Zr6MnGe2 (zirconium manganese germanide) [P-62m, no. 189] by DFT (r2SCAN) → Mn-site Vzz 2.29 ×10²¹ V/m², Mn-site field-gradient asymmetry parameter 0.00, abs(CQ) for Mn 18.3 MHz, highest ν_NQR(Mn) 5.49 MHz, Ge-site Vzz 3.98 ×10²¹ V/m², Ge-site field-gradient asymmetry parameter 0.00
BaV10S16 [P-1] by DFT (r2SCAN) → E_form -1.33 eV/atom
La3ZnGa3Ge2 (lanthanum zinc gallium germanide) [P-62m, no. 189] by DFT (r2SCAN) → 4p-projected electron count per Ge site in the occupied bands 2.7, centre of gravity of the occupied Ge 4p states with respect to the Fermi energy -2.18 eV
Cs4CeAc3S8 [R-3m] by hybrid DFT (HSE06) → computed electronic band gap 3.18 eV